compound & symmetry & system & method & remark & result \\
\hline
Ir(acac)2 + H → Ir(acac) + H(acac) (all species adsorbed on Ir(211)) & - & Hacac: acetylacetone (enol), acac: acetylacetonate & harmonic transition-state theory on r2SCAN+rVV10//rev-vdW-DF2 & the same calculation in rev-vdW-DF2 missed its lab check on barriers; the path may rise further; a lower path, on which other bonds change too, may exist; the barrier may be far too high, as the path may not begin at the reactant's lowest pose; only an estimate, as no saddle converged & log10 of the forward rate constant in s⁻¹ (200 °C, per site at unit coverages) -10.9; log10 of the forward rate constant in s⁻¹ (300 °C, per site at unit coverages) -6.9; log10 of the forward rate constant in s⁻¹ (400 °C, per site at unit coverages) -4.0; log10 of the backward rate constant in s⁻¹ (300 °C, per site at unit coverages) -3.7 \\
amorphous In-Ga-Zn oxide (In:Ga:Zn = 4:2:3) & - & In atom (bonded to 5 O; 3.51 Å from the defect) at an O vacancy holding one H (charge +1; as H on metal; the missing O was bonded to 1 In, 1 Ga and 1 Zn; nearest metals Ga at 1.8 Å, In at 2.1 Å, Zn at 2.4 Å, In at 3.2 Å and Zn at 3.3 Å) & HSE06 on r2SCAN geometries & such values missed their lab check, which had only other elements; a learned potential made the glass; the sign means little, as η is near 1 & quadrupole coupling C_Q of ¹¹⁵In 167 MHz \\
F on O's site in amorphous In-Ga-Zn oxide (In:Ga:Zn = 1:2:1) & - & at an O site originally bonded to Ga at 1.88 Å, Zn at 2.03 Å, Zn at 2.12 Å, In at 2.32 Å, Fermi level at the conduction band minimum, against ½F2 and ½O2 & HSE06 (relaxed in HSE06) & a learned potential made the glass; not checked against measurements; one site in one model; includes a lasting rearrangement of the glass & formation energy (charge +1) -0.55 eV; formation energy (charge -1) 0.34 eV \\
the gas-phase dissociative ionization e⁻ + nPrCHO → nPr⁺ (rearranged) + HCO + 2 e⁻ & - & parent molecule: butanal & CCSD(T)//ωB97X-D3(BJ) & - & thermochemical threshold energy at 0 K 10.81 eV \\
Si & Fd-3m, No. 227 & tensile axis ∥ [110], all other σ_ij = 0 & GGA-PBEsol & the same calculation in r2SCAN missed its lab check & ideal tensile strength (first peak of the true stress) 16.5 GPa \\
NiSi & Pnma & randomly placed Ni vacancies, 6.2 per 100 lattice sites, or 12% of the Ni sites & GGA-PBEsol & a cell changed shape, which a film might not allow & density of states at the Fermi level 0.28 states/(eV atom) \\
CO adsorbed on Sc/Si-terminated ScSi(010) (axes c < a < b) & - & - & r2SCAN+rVV10//rev-vdW-DF2 & the same calculation in rev-vdW-DF2 missed its lab check on binding energies; the program warned about an electronic state & harmonic free energy of adsorption at 10 Pa (200 °C) -0.56 eV; harmonic free energy of adsorption at 10 Pa (300 °C) -0.32 eV; harmonic free energy of adsorption at 10 Pa (400 °C) -0.08 eV \\
reaction [Au(NH3)2(H2O)2]³⁺ ⇌ [Au(NH3)2(OH)(H2O)]²⁺ + H⁺ in aqueous solution & - & - & ωB97M-V/SMD//B3LYP-D4 with 12 explicit outer waters plus a DLPNO-CCSD(T) correction found without them & the same calculation in ωB97M-V/SMD missed its lab check; the method's mean absolute error on like measurements is 1.9 log units; a structure keeps a stray imaginary mode & pKa at 25 °C -2.9 \\